formula & space group & case & theory & remark & result \\
\hline
In1 O3 Sc1 & R3 & H substitutional on O (HO) (site 2 of 2), 1/24 substitution & LDA & - & calculated widest gap near the Fermi level 2.544 eV; calculated gap between filled and empty levels 0.055 eV \\
LuOCl (lutetium oxychloride) & C2/m & - & rev-vdW-DF2 & - & volume 18.3 Å³/atom \\
Ag3 Al1 & C2/m & (100)-oriented surface, 10.0 Å thick & EAM (force field) & - & surface energy 1.00 J/m2 \\
Cd3 Hg2 S7 Zn2 & Cm & Al substitutional on Hg (AlHg) (site 1 of 2), 1/6 substitution & r2SCAN & - & substitution energy -1.85 eV \\
Cr1 F6 Na1 & Fm-3m & (001)-oriented surface, 8.1 Å thick & r2SCAN-L & - & ionization potential 7.73 eV \\
Lu2 O5 Zr1 & - & (001)-oriented film, slab thickness of about 11 Å, indexed in the ordered cell, Lu atoms nearest the surface replaced with La & PBEsol & - & mean distance to the nearest neighbour 2.084 Å; height between the outermost atoms 9.308 Å; distance from a replaced site to the nearest atom of the rest of the film 2.107 Å \\
Au1 Co2 Zr2 & P4/mbm & (100)-oriented surface, 6.9 Å thick & HSE03 & doubtful: it includes the strain energy of another functional's geometry & surface energy 2.00 J/m2 \\
Au1 Bi1 Te1 & P2$_1$3 & (001)-oriented surface, 13.8 Å thick & r2SCAN+D3(BJ)-ATM+SOC & doubtful: it includes the strain energy of another functional's geometry & surface energy 0.43 J/m2 \\